## AlN, Mo-for-Al substitution (Mo_Al), charge +2, spin 1/2, about Cs symmetry, nucleus: N with 1 Mo at 1.91 Å and 3 Al at 1.94 to 1.97 Å, 1.91 Å from the atom with the most spin, mean of 2 alike
r2SCAN on HSE06 geometries results
remark: in a test radical the isotropic part was over 25% off the all-electron value
¹⁴N Fermi contact hyperfine constant: 0.68 MHz
¹⁴N dipolar HFCC A_dip (A∥ = A_iso + 2A_dip): 2.87 MHz

## hexagonal BN, Mg–B complex (Mg_B–B_N), at the measured lattice, charge 0, spin 1/2, about C1 symmetry, nucleus: N with 3 B at 1.45 Å, 3.09 Å from the atom with the most spin
PBEsol on HSE06 geometries results
¹⁴N Fermi contact hyperfine constant: 3.49 MHz
¹⁴N dipolar HFCC A_dip (A∥ = A_iso + 2A_dip): 1.14 MHz
¹⁴N nuclear quadrupole coupling constant: 0.22 MHz
net unpaired spin inside the atomic Voronoi polyhedron: 0.022 electrons

## wurtzite GaN (P63mc), Ca on Ga's site next to interstitial Li, charge +1, spin 1/2, about Cs symmetry, nucleus: N with 4 Ga at 1.92 to 1.95 Å, 2.81 Å from the atom with the most spin, mean of 2 alike
PBEsol on HSE06 geometries results
¹⁴N Fermi contact hyperfine constant: 2.42 MHz
¹⁴N dipolar HFCC A_dip (A∥ = A_iso + 2A_dip): 3.65 MHz
¹⁴N nuclear quadrupole coupling constant: 0.32 MHz
net unpaired spin inside the atomic Voronoi polyhedron: 0.068 electrons

## β-Si3N4 (P63/m), C on Si's site next to Ti on Si's site, charge -3, spin 1/2, about C1 symmetry, nucleus: N with 2 Si at 1.67 Å and 1 Ti at 2.04 Å, 2.04 Å from the atom with the most spin
PBEsol on HSE06 geometries results
¹⁴N Fermi contact hyperfine constant: -3.68 MHz
¹⁴N dipolar HFCC A_dip (A∥ = A_iso + 2A_dip): -0.52 MHz
¹⁴N nuclear quadrupole coupling constant: 1.04 MHz
net unpaired spin inside the atomic Voronoi polyhedron: 0.017 electrons